Calculated properties

| Formula | Symmetry | System | Method | Remark | Result |
|---|---|---|---|---|---|
| O vacancy occupied by a single H atom in amorphous In-Ga-Zn-O (In:Ga:Zn = 1:4:1) | - | charge -1, with H bonded to Zn at 1.70 Å, Ga at 1.80 Å, and 2.45 Å from the nearest O | DFT (r2SCAN) | a learned potential made the glass; this method's wavenumbers just missed their lab check | highest H vibrational frequency in the harmonic approximation 1352 cm⁻¹; Bader charge on H -0.48 e |
| 3C-silicon carbide | - | interstitial Ar | DFT (r2SCAN) | the spin is unsure; a lower state may be missing | number of unpaired electrons per defect of charge +2 0.0; number of unpaired electrons per defect of charge +1 1; number of unpaired electrons per defect of charge 0 0.0; Ar site-projected magnetic moment inside the PAW augmentation sphere, defect charge +1 0.00 μB |
| organosilicate glass (SiCOH) with CH3/Si = 1/3 (Si30C10O55H30 model) | - | reaction Si-O + HF → Si-F + H-O of one molecule with one Si-O bond, at one 1.6 Å bond picked as typical, with the attacked Si bonded to 4 O, and the leaving O to 2 Si at an angle of 164° to the bond | PBE0-D3(BJ) on r2SCAN+rVV10 geometries | the same calculation in r2SCAN+rVV10 missed its lab check on reaction energies; the glass is a bond-switching model | energy change on reaction, starting from the free gas and the gas-free glass (negative when favoured) 0.04 eV |
| a shorted capacitor of tetragonal (P4mm) BaTiO3 (001) between Co-ended CoAl(001) electrodes | - | 17 cation planes thick, ending in TiO2, CsCl-type CoAl strained to fit the film, abrupt single-domain model, planes counted from the interface that the polarization points away from | r2SCAN+rVV10 | not checked against measurements | cation ⟨q_Bader⟩ in cation layer 7 2.30 e; cation ⟨q_Bader⟩ in cation layer 8 1.56 e; cation ⟨q_Bader⟩ in cation layer 9 2.30 e; cation ⟨q_Bader⟩ in cation layer 10 1.56 e; cation ⟨q_Bader⟩ in cation layer 11 2.30 e; cation ⟨q_Bader⟩ in cation layer 12 1.56 e |
| an O vacancy in amorphous In-Ga-Zn oxide (In:Ga:Zn = 4:1:1) | - | mean over samples | DD-PBE0 + transition-state theory with r2SCAN prefactors | a learned potential made the glass; not checked against measurements | activation energy for defect diffusion (charge +2, 100–400 °C) 1.36 eV |
| the reaction C2H4* → 2 CH2* on Si-terminated Mo5Si3(110) | - | - | optB88-vdW//rev-vdW-DF2 | the same calculation in rev-vdW-DF2 missed its lab check | activation energy from the adsorbed reactant 1.45 eV; ETS relative to the gas-phase reactant 0.03 eV |
| H out-diffusion at the stepped Ir(211) surface | - | 1.4 H atoms/nm², from its most stable site 2.15 to 4.3 Å deep to that up to 2.15 Å deep | rev-vdW-DF2 | - | overall activation energy (no ZPE) 0.36 eV; shift in activation energy due to zero-point vibrations 0.13 eV; pre-exp. factor (300 °C) 2.6e+12 s⁻¹ |
| ZnSe | F-43m | intrinsic stacking fault on (111), with 2×10²⁰ free electrons per cm³ | PBEsol on r2SCAN geometries | not checked against measurements | planar fault energy 21.8 mJ/m² |